Simulation summary

compound & case & theory & remark & result \\
\hline
InGaZnO4 (amorphous, low density, 5.24 g/cm³) & O atom (bonded to 2 In and 1 Ga; 3.54 Å from the defect) at interstitial H (charge +1; as a hydroxyl; nearest metals Zn at 2.5 Å, In at 2.7 Å, Ga at 3.2 Å, Ga at 3.4 Å and Zn at 3.5 Å) & LAK on r2SCAN geometries & such values missed their lab check; a learned potential made the glass & C_Q(¹⁷O) 3.69 MHz \\
amorphous InGaZnO_x (In/Ga/Zn molar ratio 5/1/6) & O atom (bonded to 1 In and 2 Zn at 1.91 to 2.08 Å), defect-free, quenched sample 2 & r2SCAN & such values missed their lab check; a learned potential made the glass & C_Q(¹⁷O) -3.19 MHz; EFG asymmetry parameter η 0.87 \\
amorphous InGaZnO_x (In/Ga/Zn molar ratio 1/3/6) & O atom (bonded to 2 Ga and 2 Zn; 2.49 Å from the defect) at an O vacancy holding one H (charge +1; as H on metal; the missing O was bonded to 2 Ga and 2 Zn; nearest metals Ga at 1.8 Å, Ga at 2.3 Å, Zn at 2.3 Å, Zn at 2.5 Å and Zn at 3.2 Å) & r2SCAN & such values missed their lab check; a learned potential made the glass & C_Q(¹⁷O) -2.66 MHz; EFG asymmetry parameter η 0.64 \\
amorphous In-Ga-Zn oxide (In:Ga:Zn = 1:4:1) & O atom (bonded to 3 Ga; 3.55 Å from the defect) at interstitial H (charge -1; as a hydroxyl; nearest metals Ga at 2.4 Å, In at 2.4 Å, Ga at 2.6 Å, Ga at 2.7 Å and Ga at 3.3 Å) & HSE06 on r2SCAN geometries & such values missed their lab check; a learned potential made the glass; metals trap two of the electrons, and in HSE06 such forms are almost never as stable as charge +1; includes a lasting rearrangement of the glass & C_Q(¹⁷O) 4.31 MHz \\